DFT results

formula; symmetry; case; method; result
zirconium manganese oxide (ZrMnO4); P21/c; at the lattice parameters of TiMnO4; DFT (r2SCAN); total magnetic moment per atom 0.00 μ_B/atom
ordered HgSe0.75S0.25; Cm; -; r2SCAN+D3(BJ); electron effective mass 0.34 m_0
Sr-Pt-Li compound Sr2PtLi; R3m; -; DFT-PBEsol; DOS near EF (about ±0.2 eV) 0.662 states/eV per atom
strontium magnesium copper arsenide (Sr3Mg2Cu2As4); P-3m1; -; DFT-PBEsol; mh* (harmonic average over directions) 0.109 m_0
Nb-Co-Cu compound Nb2Co3Cu; R-3m; (10-10) plane strained biaxially by +2%, remaining dimensions unchanged; DFT-PBEsol; "DOS near EF (about ±0.2 eV) 1.452 states/eV per atom; energy relative to the unstrained structure 16.85 meV per atom; average in-plane stress (tensile positive) 10.22 GPa"
CuSbN2; I-42d; -; PET-OMAD-S (machine-learned potential); "GH 34.89 GPa; Hill-averaged Young's modulus 96.36 GPa; C11 154.2 GPa; C12 119.4 GPa; C13 122.4 GPa; C33 180.9 GPa"
Cs2NaSmCl6; Fm-3m; -; DFT-PBEsol; volume per atom 31.0 Å^3/atom
strontium calcium nitride (SrCa2N2); P-3m1; -; WC; bulk elastic modulus 71 GPa